Computed values

According to r2SCAN+rVV10, a c-HfO$_{2}$ (100) slab in vacuum (Fm-3m, 4 cation layers) (clean surface) (remark: this method missed its lab check; the film left that phase as it relaxed, and what it became depends on the search) has a change from the bulk in the spacing between cation layers 1 and 2 (counted from the surface, mean of both faces) of 6.2 % and a change from the bulk in the spacing between cation layers 2 and 3 (counted from the surface, mean of both faces) of 6.4 %.
According to r2SCAN+rVV10 with HSE06 band edges + a polaron self-interaction correction, lanthanum replacing germanium in cristobalite-like GeSe$_{2}$ (I$\bar{4}$2d) (best-case growth conditions for incorporation, μ_La = -5.53 eV and μ_Ge = -0.32 eV with the elemental standard states as zero) (remark: not converged with the cell's size; not checked against measurements) has a formation energy with Fermi level at valence band top (charge 0) of 2.74 eV.
According to r²SCAN, an In atom (bonded to 6 O; 3.78 Å from the defect) at an O vacancy holding one H (charge -1; as H on metal; the missing O was bonded to 3 In and 1 Ga; nearest metals Ga at 2.3 Å, In at 2.3 Å, In at 2.4 Å, In at 2.5 Å and Zn at 3.1 Å) in amorphous InGaZnO_x (In/Ga/Zn molar ratio 1/2/1) (remark: such values missed their lab check, which had only other elements; a learned potential made the glass; it may ionize in a larger cell; metals trap two of the electrons, and in HSE06 such forms are almost never as stable as charge +1; includes a lasting rearrangement of the glass; the sign means little, as η is near 1) has a quadrupole coupling C_Q of ¹¹⁵In of 216 MHz and a field-gradient asymmetry η of 0.92.
According to r2SCAN+rVV10, one Ne atom in normal-density SiO$_{2}$ continuous random network generated by bond switching (min.-energy site, 1 cell, d(center–nearest atom) = 3.04 Å in pristine glass, min. contact d(Ne···O) = 3.05 Å) (remark: not checked against measurements; the glass is a bond-switching model) has a solution energy (from the free gas, negative if bound) of -0.16 eV and a zero-point correction to the solution energy of 0.01 eV.
According to PBEsol ΔSCF on r2SCAN+rVV10 geometries, an N atom (in C2H6N; bonded to 2 C, and to 2 Mo of the surface) of reacted ZrCp(NMe2)3 (split into C9H17N2Zr (on Mo and O) and C2H6N (on Mo)) on O(2×1)/Mo(110) with threefold-hollow adsorption at θ_O = 0.5 (coverage = 0.89/nm2) (remark: its lab check passed, but had no case like this; other products may be lower) has a core-level N 1s binding energy (from the Fermi level, calibrated to one measured line) of 398.50 eV.
According to harmonic transition-state theory on r2SCAN+rVV10//rev-vdW-DF2, the reaction chain-C6* → CCCC* + C2* on Al-terminated γ-TiAl(110) (chain-C6: a chain of bare carbon atoms) (remark: the same calculation in rev-vdW-DF2 missed its lab check on barriers; the slab's lower magnetic state isn't used) has a log10 of the forward rate constant in s⁻¹ (200 °C) of 2.0, a log10 of the forward rate constant in s⁻¹ (300 °C) of 4.0, a log10 of the forward rate constant in s⁻¹ (400 °C) of 5.4 and a log10 of the backward rate constant in s⁻¹ (300 °C, per site at unit coverages) of 8.7.
According to r2SCAN-D4//ωB97X-D3(BJ), the gas-phase dissociation WO2(OH)(OtBu) → WO2(OH) + OtBu (remark: not checked against measurements) has a bond dissociation energy at 0 K of 4.79 eV.
According to HSE06 on r2SCAN geometries, an O atom (bonded to 3 Ga; to 3 Ga and 1 Zn without the defect; 2.89 Å from the defect) at an O vacancy holding one H (charge +1; as H on metal; the missing O was bonded to 1 In and 2 Ga; nearest metals Zn at 2.0 Å, In at 2.3 Å, Ga at 2.7 Å, Ga at 3.1 Å and Ga at 3.4 Å) in amorphous InGaZnO_x (In/Ga/Zn molar ratio 1/4/1) (remark: such values missed their lab check; a learned potential made the glass; includes a lasting rearrangement of the glass) has a quadrupole coupling C_Q of ¹⁷O of 5.20 MHz.